Computed values

## PtTl2 in #140, compare: mixture
RPBE against the same mixture relaxed again results
E_RPBE(compound) − E_RPBE(competing-phase mixture): 16 meV per atom